First-principles data

Crystal	Case	Method	Remark	ΔE(Zr_Cu–V_Cu) vs. the lowest-energy Zr configuration there [eV]
interface diffusion of Zr along the Cu(111)‖3C-SiC(111) coincidence interface (Si-terminated 3C-SiC)	matched at 13:9 surface cells, rotated by 13.9°, SiC strained by -1.4% and -1.4%	RPBE	the same calculation in r2SCAN missed its lab check; an idealized interface; may depend on the cell's width	0.62